Relaxed structures from a DFT study of an O vacancy holding one H in amorphous In-Ga-Sn oxide (In:Ga:Sn = 1:1:1)

They can include metastable forms and reference structures, such as a clean host or a free molecule. Learned potentials proposed many of the starting structures, and made any amorphous part.

A periodic cell (Ga19HIn19O94Sn19, charge +1), relaxed in HSE06:
152
Lattice="12.4554 0 0 0 12.4554 0 0 0 12.4554" pbc="T T T"
O 7.622 2.879 0.148
O 5.082 4.72 0.125
O 0.084 6.932 0.056
O 6.216 0.383 0.183
Sn 0.527 8.973 0.427
O 1.054 11.196 0.374
O 7.207 6.247 0.615
O 2.456 3.811 0.827
O 4.248 11.297 0.926
O 12.242 1.198 1.028
Sn 1.339 5.491 0.968
O 8.841 0.717 1.13
In 4.684 6.42 1.429
In 7.664 11.447 1.358
In 10.663 12.274 1.51
In 4.771 0.767 1.687
O 11.446 8.826 1.664
O 2.809 1.253 1.819
O 1.813 9.18 1.92
O 9.733 6.457 2.023
O 7.395 8.232 2.01
In 2.477 11.118 1.977
In 8.552 2.493 2.13
O 2.696 6.303 2.154
O 9.471 10.771 2.287
Ga 2.659 2.98 2.41
O 12.331 5.643 2.365
O 4.414 8.41 2.376
Sn 7.744 6.245 2.601
Ga 0.524 1.121 2.721
O 7.689 4.183 2.817
Sn 6.044 9.405 2.805
O 6.091 1.619 2.954
Sn 11.245 7.437 3.032
O 10.493 3.092 3.088
O 5.751 5.845 3.098
O 0.94 2.852 3.171
H 4.837 11.241 3.253
O 1.255 12.023 3.359
O 11.348 0.5 3.472
In 2.61 8.014 3.455
O 4.027 11.714 3.502
O 3.734 3.644 3.722
Sn 11.986 4.27 3.752
In 5.962 3.725 3.938
O 8.651 1.333 3.973
O 9.715 8.371 4.09
Ga 9.602 10.255 4.052
O 0.488 7.832 4.208
In 6.87 0.498 4.626
O 10.959 6.012 4.596
O 7.768 6.39 4.622
O 6.027 8.774 4.691
O 8.031 11.077 4.682
Sn 10.364 1.816 4.785
O 1.143 5.117 4.833
O 3.597 6.887 5.017
Sn 3.137 4.944 5.147
O 2.893 9.552 5.065
In 0.205 11.745 5.136
O 11.065 10.423 5.173
Ga 3.708 11.226 5.295
O 6.453 2.334 5.542
O 11.528 3.379 5.475
In 5.822 6.851 5.564
Sn 9.32 7.064 5.64
O 5.169 4.771 5.658
Sn 0.134 6.636 5.8
O 5.457 11.734 5.835
In 6.957 9.999 6.033
O 2.249 12.049 6.002
O 11.483 0.759 6.071
Ga 2.936 8.421 6.527
O 9.402 2.464 6.575
O 11.01 7.866 6.551
O 7.949 8.193 6.677
O 9.25 5.365 6.783
O 1.761 7.046 6.899
Ga 7.627 2.303 6.957
O 2.924 4.286 7.006
O 4.708 8.462 7.026
Ga 11.059 9.883 7.034
Sn 10.742 3.87 7.288
O 0.015 11.197 7.287
O 7.362 0.502 7.436
O 11.954 5.495 7.394
O 9.28 10.293 7.456
In 4.902 3.711 7.61
O 6.323 6.222 7.664
Ga 5.555 12.415 7.827
Ga 11.876 0.767 7.877
Sn 1.991 11.497 7.913
O 4.697 1.623 8.04
O 6.97 3.596 8.037
O 2.134 9.434 8.052
O 6.643 10.35 8.08
O 4.048 11.225 8.052
O 1.29 0.897 8.343
O 11.919 2.627 8.361
Sn 7.996 5.329 8.399
In 2.352 5.747 8.48
Sn 8.18 8.85 8.624
In 11.159 6.974 8.684
O 11.543 9.056 8.702
Sn 4.893 9.419 8.745
In 8.633 11.919 8.719
O 9.539 4.087 8.993
O 9.073 7.081 8.956
O 10.592 0.201 9.101
Ga 1.23 2.572 9.287
O 4.255 5.024 9.275
Ga 5.488 6.5 9.327
O 3.904 7.586 9.441
O 0.82 7.083 9.481
O 1.165 4.429 9.571
O 6.481 8.244 9.636
Sn 0.836 9.11 9.675
O 1.299 11.104 9.831
Ga 4.448 1.478 9.913
O 5.746 12.407 9.879
O 2.989 2.637 10.006
O 8.802 10.204 9.999
O 6.904 5.506 10.171
O 8.347 0.832 10.409
O 11.152 5.785 10.491
O 4.333 9.88 10.602
Ga 10.195 4.143 10.698
Ga 10.128 0.748 10.826
O 5.61 2.606 10.822
Ga 0.561 5.716 10.821
O 0.706 1.554 10.932
O 3.528 0.225 11.15
Ga 3.639 8.166 11.207
O 11.869 9.337 11.245
In 3.603 4.154 11.273
Ga 10.102 9.91 11.271
Sn 1.617 12.316 11.341
Ga 7.016 1.575 11.419
O 10.646 2.453 11.358
O 1.954 8.808 11.399
O 2.346 5.879 11.619
Sn 5.184 11.382 11.569
O 9.113 4.959 11.886
O 9.232 8.366 11.902
O 10.444 11.681 11.898
Sn 7.013 4.632 11.97
O 5.035 7.59 12.168
In 7.123 8.223 12.229
Ga 12.295 2.538 12.25
O 0.017 4.324 12.274
O 6.796 10.288 12.271
In 10.279 6.647 12.442

A periodic cell (Ga19HIn19O94Sn19, charge +1), relaxed in r2SCAN:
152
Lattice="12.4554 0 0 0 12.4554 0 0 0 12.4554" pbc="T T T"
O 7.575 2.857 0.141
In 10.238 6.731 0.114
O 6.21 0.294 0.306
O 5.167 4.753 0.262
Sn 0.311 8.946 0.367
O 0.946 10.98 0.515
O 2.555 3.853 0.749
O 7.176 6.481 0.735
O 0.396 1.226 0.903
O 4.142 11.222 0.913
In 7.946 11.329 0.906
O 9.044 0.728 1.033
Sn 1.398 5.554 0.95
In 4.653 6.43 1.413
O 11.08 8.441 1.4
In 10.96 12.412 1.425
O 7.084 9.554 1.776
In 4.825 0.443 1.954
O 1.31 8.84 2.046
In 2.52 10.547 1.951
In 8.427 2.425 2.1
O 3 1.351 2.222
O 9.638 6.333 2.164
O 9.793 10.868 2.222
O 2.759 6.211 2.261
Ga 2.812 3.148 2.39
O 12.358 5.703 2.368
O 3.856 8.866 2.404
Ga 1.069 1.052 2.654
O 7.325 4.237 2.719
Sn 7.725 6.231 2.699
O 5.89 7.106 2.939
O 6.184 1.618 2.974
O 10.455 3.132 3.028
O 1.072 2.929 3.114
Sn 11.191 7.399 3.088
Sn 5.639 9.312 3.059
O 1.569 11.814 3.319
O 11.727 0.614 3.355
O 4.867 11.304 3.535
In 2.389 7.882 3.592
O 3.876 3.842 3.689
Sn 12.046 4.237 3.7
O 8.701 1.302 3.937
Ga 9.656 10.28 3.926
In 5.967 3.49 4.148
O 9.606 8.356 4.064
O 0.359 7.861 4.33
O 8.012 11.016 4.48
In 6.886 0.369 4.569
O 10.924 5.964 4.622
Sn 10.466 1.788 4.673
O 7.683 6.291 4.703
O 1.178 5.161 4.835
O 5.966 8.928 4.939
O 3.668 6.891 5
In 0.342 11.707 5.046
O 2.877 9.537 5.074
O 11.107 10.419 5.079
Sn 3.18 4.981 5.225
Ga 3.886 11.17 5.18
O 11.562 3.377 5.439
O 6.469 2.145 5.646
O 5.244 4.779 5.704
Sn 9.277 7.014 5.667
In 5.829 6.966 5.8
Sn 0.08 6.585 5.875
O 11.528 0.711 5.971
O 5.545 11.745 6.011
O 2.426 12.021 5.952
In 7.185 10.132 6.134
O 9.425 2.413 6.54
O 10.924 7.85 6.552
Ga 2.864 8.495 6.589
O 7.866 8.12 6.696
O 9.19 5.295 6.8
O 1.752 7.055 6.896
Ga 11.014 9.941 6.942
Ga 7.682 2.207 7.031
O 2.954 4.349 7.091
O 4.611 8.346 7.15
O 0.068 11.202 7.191
Sn 10.703 3.853 7.264
O 9.183 10.354 7.288
O 11.895 5.493 7.453
O 7.372 0.457 7.599
Ga 11.905 0.794 7.784
In 4.874 3.653 7.755
O 6.313 6.187 7.79
Sn 2.03 11.571 7.911
Ga 5.524 12.449 7.873
O 4.604 1.595 8.089
O 6.967 3.512 8.083
O 2.153 9.482 8.105
O 1.313 0.973 8.201
O 6.604 10.208 8.185
O 4.055 11.249 8.183
O 11.946 2.664 8.283
Sn 7.979 5.242 8.472
In 2.415 5.857 8.574
O 11.494 9.128 8.6
In 11.107 7.038 8.709
Sn 8.042 8.743 8.67
Sn 4.775 9.396 8.83
In 8.686 11.886 8.811
O 10.574 0.339 9.013
O 9.017 7.021 8.966
O 9.529 4.034 9.059
Ga 1.219 2.661 9.212
O 4.315 4.976 9.391
Ga 5.481 6.454 9.454
O 0.754 7.172 9.487
O 3.794 7.468 9.478
O 1.153 4.546 9.592
Sn 0.738 9.222 9.654
O 6.387 8.149 9.792
O 1.112 11.2 9.81
O 2.967 2.751 9.887
O 8.905 10.085 9.854
O 5.66 0.047 9.977
Ga 4.215 1.394 9.986
O 6.923 5.432 10.284
O 11.073 5.866 10.532
O 8.403 0.757 10.571
O 4.168 9.784 10.653
Ga 10.256 0.939 10.779
O 0.692 1.717 10.777
Ga 10.171 4.235 10.766
Ga 0.497 5.795 10.817
O 5.385 2.513 10.971
O 3.205 0.164 11.154
Ga 3.351 7.905 11.25
O 11.643 9.267 11.192
In 3.742 4.075 11.322
Ga 6.889 1.5 11.447
O 10.697 2.617 11.448
O 1.806 8.876 11.401
Ga 9.862 9.702 11.352
Sn 4.967 11.389 11.544
Sn 1.109 12.335 11.48
O 2.518 6.056 11.653
O 8.954 8.175 11.815
O 6.766 10.425 11.754
O 11.36 12.273 11.756
O 9.144 4.978 12.079
In 6.859 8.4 12.126
Ga 12.436 2.619 12.206
Sn 7.111 4.732 12.154
O 0.121 4.405 12.275
O 4.848 7.701 12.274
H 9.509 10.899 12.287
O 0.131 6.893 12.435

A periodic cell (Ga19HIn19O94Sn19, charge +1), relaxed in HSE06:
152
Lattice="12.4554 0 0 0 12.4554 0 0 0 12.4554" pbc="T T T"
In 10.225 6.737 0.121
O 7.573 2.893 0.171
O 5.186 4.786 0.214
O 6.192 0.292 0.316
Sn 0.324 8.925 0.36
O 0.954 10.964 0.484
O 7.194 6.473 0.733
O 2.602 3.881 0.784
O 0.392 1.226 0.894
Sn 1.409 5.545 0.945
O 4.12 11.237 0.916
In 7.93 11.325 0.911
O 9.001 0.726 1.072
In 4.651 6.423 1.395
O 11.102 8.402 1.394
In 10.922 12.424 1.427
O 7.061 9.584 1.8
In 2.498 10.561 1.947
In 4.814 0.431 1.973
O 1.312 8.853 2.039
In 8.419 2.437 2.126
O 2.993 1.343 2.235
O 2.761 6.246 2.23
O 9.621 6.34 2.166
O 9.791 10.867 2.224
Ga 2.804 3.134 2.409
O 12.364 5.679 2.361
O 3.843 8.901 2.427
Ga 1.046 1.051 2.644
Sn 7.714 6.215 2.701
O 7.315 4.23 2.768
O 5.891 7.111 2.901
O 6.162 1.599 3.002
O 10.453 3.141 3.037
O 1.06 2.921 3.112
Sn 11.196 7.377 3.083
Sn 5.624 9.311 3.07
O 11.697 0.628 3.335
O 1.531 11.815 3.312
In 2.396 7.89 3.587
O 4.871 11.298 3.554
O 3.861 3.826 3.714
Sn 12.049 4.234 3.7
Ga 9.669 10.281 3.929
O 8.696 1.326 3.954
O 9.648 8.36 4.068
In 5.948 3.466 4.169
O 0.37 7.83 4.309
O 8.037 11.031 4.515
In 6.893 0.365 4.579
O 10.934 5.965 4.613
Sn 10.465 1.798 4.669
O 7.689 6.341 4.691
O 1.18 5.147 4.84
O 5.983 8.916 4.936
O 3.678 6.872 4.974
O 2.895 9.522 5.089
O 11.113 10.432 5.093
In 0.334 11.717 5.053
Sn 3.181 4.982 5.228
Ga 3.891 11.159 5.2
O 11.548 3.385 5.429
O 6.477 2.13 5.654
O 5.245 4.777 5.7
Sn 9.292 7.026 5.661
In 5.822 6.963 5.791
Sn 0.087 6.578 5.865
O 11.542 0.734 5.954
O 5.552 11.743 6.021
O 2.409 11.991 5.955
In 7.191 10.123 6.134
O 9.429 2.421 6.542
O 10.943 7.845 6.541
Ga 2.851 8.503 6.612
O 7.904 8.138 6.696
O 9.198 5.308 6.783
O 1.765 7.036 6.881
Ga 7.688 2.202 7.04
Ga 11.012 9.949 6.955
O 2.975 4.352 7.085
O 4.6 8.345 7.16
O 0.046 11.228 7.205
Sn 10.707 3.854 7.253
O 9.19 10.362 7.313
O 11.884 5.496 7.434
O 7.365 0.467 7.638
In 4.884 3.646 7.749
Ga 11.903 0.796 7.777
O 6.335 6.21 7.772
Sn 2.014 11.561 7.914
Ga 5.51 12.449 7.884
O 4.604 1.603 8.108
O 6.975 3.536 8.054
O 2.103 9.483 8.093
O 1.313 0.963 8.206
O 6.612 10.191 8.173
O 4.038 11.222 8.156
O 11.953 2.665 8.264
Sn 7.991 5.256 8.444
In 2.425 5.846 8.566
O 11.495 9.112 8.603
In 11.118 7.028 8.699
Sn 8.055 8.745 8.664
Sn 4.803 9.396 8.828
In 8.683 11.889 8.825
O 9.029 7.028 8.949
O 10.556 0.359 9.008
O 9.54 4.062 9.038
Ga 1.222 2.652 9.216
O 4.329 4.967 9.373
Ga 5.492 6.451 9.429
O 0.758 7.169 9.478
O 3.808 7.454 9.473
O 1.16 4.545 9.569
Sn 0.729 9.213 9.657
O 6.398 8.147 9.779
O 1.105 11.186 9.813
O 2.96 2.742 9.931
O 8.89 10.085 9.863
O 5.616 0.009 9.968
Ga 4.217 1.388 10.005
O 6.936 5.428 10.256
O 11.091 5.872 10.532
O 8.395 0.767 10.592
O 4.179 9.777 10.639
Ga 10.182 4.252 10.745
Ga 10.25 0.949 10.774
O 0.676 1.693 10.767
Ga 0.515 5.79 10.81
O 5.396 2.492 10.985
O 3.188 0.151 11.157
Ga 3.359 7.898 11.236
O 11.642 9.267 11.204
In 3.752 4.079 11.318
O 10.697 2.633 11.428
O 1.804 8.854 11.385
Ga 9.858 9.7 11.355
Ga 6.902 1.515 11.5
Sn 1.103 12.323 11.473
O 2.527 6.041 11.642
Sn 4.947 11.385 11.551
O 8.946 8.183 11.834
O 6.739 10.421 11.781
O 11.341 12.294 11.774
Sn 7.126 4.753 12.125
O 9.15 4.994 12.05
In 6.853 8.405 12.136
Ga 12.429 2.606 12.191
O 0.171 4.385 12.257
O 4.845 7.721 12.288
H 9.496 10.908 12.289
O 0.152 6.878 12.434
